MgCu2 [Fd-3m] by vdW-DF3-opt2 => isotropic shear modulus 37.7 GPa, isotropic Young's modulus 100 GPa, isotropic Poisson's ratio 0.325, elastic constant C11 133 GPa, elastic constant C12 76.2 GPa, elastic constant C13 76.2 GPa [observed: shear modulus = 36 GPa (Voigt average from measured stiffnesses), C11 = 123 GPa, C12 = 71.7 GPa]